First-principles data

According to rev-vdW-DF2 with spin-orbit coupling, the bilayer of one GaSe-type AlSe layer on one polar α-In2Se3-type Ga2Se3 layer (GaSe-structured AlSe on the sixfold side of the polar layer, 1×1 on 1×1 cells, polar layer strained to fit, its dipole pointing away from AlSe) (remark: not checked against measurements) has a VBM relative to the vacuum level above (at 0.25 of the way from Γ to K) of -5.856 eV, a fraction of the VBM state localized on layer 1 from the bottom of 34 %, a fraction of the VBM state localized on layer 2 from the bottom of 66 %, a vacuum-aligned CBM (top-side vacuum, 0.96 of the way from Γ to M) of -4.934 eV, a contribution of layer 1 from the bottom to the conduction band minimum of 97 % and a contribution of layer 2 from the bottom to the conduction band minimum of 3 %. According to r2SCAN+rVV10, a bilayer of GaSe-type GaInSe2 (Se-Ga-In-Se from the bottom) on ZrSe2 in AbC BaaB stacking (sites lettered from the bottom, anions in capitals, strained to a common lattice) (remark: not checked against measurements) has a VBM relative to the vacuum level above (at 0.18 of the way from Γ to K) of -6.252 eV, a fraction of the VBM state localized on layer 1 from the bottom of 18 %, a fraction of the VBM state localized on layer 2 from the bottom of 82 %, a conduction band minimum at M relative to the top vacuum level of -5.457 eV, a contribution of layer 1 from the bottom to the conduction band minimum of 99 % and a contribution of layer 2 from the bottom to the conduction band minimum of 1 %.